magnesium indium chloride MgIn$_{2}$Cl$_{4}$ (I4/mmm, tetragonal) / r²SCAN+rVV10 / formation energy from the elements: -1.5 eV per atom
ScSI (Pmmn) / r²SCAN+D4 / formation energy from the elements: -1.9 eV per atom
Bi5CuS8 (C2/m) / r²SCAN+rVV10 / formation energy from the elements: -0.4 eV per atom
Li-Ba-Zn compound Li$_{6}$BaZn$_{2}$ (P4/mmm, tetragonal) / GGA-PBEsol / formation energy from the elements: 0.0 eV per atom
strontium lead arsenide SrPb$_{2}$As$_{2}$ (R$\bar{3}$m, rhombohedral) / rev-vdW-DF2 / formation energy from the elements: -0.6 eV per atom
magnesium iridium hydride Mg$_{3}$IrH$_{4}$ (C2/m, monoclinic) / r²SCAN / formation energy from the elements: -0.3 eV per atom
yttrium iron hydride YFe$_{2}$H (C2/m, monoclinic) / r²SCAN / formation energy from the elements: -0.1 eV per atom
cobalt telluride Co$_{3}$Te$_{4}$ (C2/m, monoclinic) / r²SCAN+rVV10 / formation energy from the elements: 0.0 eV per atom
sodium calcium arsenide NaCa$_{2}$As$_{3}$ (Cmcm, orthorhombic) / r²SCAN+rVV10 / formation energy from the elements: -0.9 eV per atom
LaTeBr (Pmmn, orthorhombic) / r²SCAN+D4 / formation energy from the elements: -2.0 eV per atom
AcScS3 (Pnma) / r²SCAN / formation energy from the elements: -2.4 eV per atom
thallium bromide TlBr (P6$_{3}$/mmc, hexagonal) / r²SCAN+rVV10 / formation energy from the elements: -0.9 eV per atom; vs measured: TlBr (Pm-3m): formation enthalpy = -173.2 kJ/mol (298.15 K)